First-principles data

gaseous WBr3
functional: PBE0-D3(BJ)
W-Br distance (centre to ligand): 2.380 Å
intrinsic atomic orbital charge on the central W: 0.83 e
Bader charge on the central W: 1.43 e

post-reactive complex for WBr5 + Si2H6 → WHBr4 + SiH3SiH2Br (ligand exchange, gas phase), spin-1/2 state
functional: ωB97X-D3(BJ)
W-Br distance (bond that the reaction breaks): 2.78 Å
W-Br Mayer bond order (bond that the reaction breaks): 0.39
Si-H distance (bond that the reaction breaks): 2.59 Å
Si-H Mayer bond order (bond that the reaction breaks): 0.02
W-H distance (bond that the reaction forms): 1.68 Å
W-H Mayer bond order (bond that the reaction forms): 0.87

gaseous WOBr3
functional: PBE0-D3(BJ)
W-Br distance (centre to ligand): 2.399 Å
W-O distance (centre to ligand): 1.669 Å
intrinsic atomic orbital charge on the central W: 1.27 e
Bader charge on the central W: 2.15 e

gaseous WO2Br
functional: PBE0-D3(BJ)
W-Br distance (centre to ligand): 2.405 Å
W-O distance (centre to ligand): 1.692 Å
intrinsic atomic orbital charge on the central W: 1.46 e
Bader charge on the central W: 2.27 e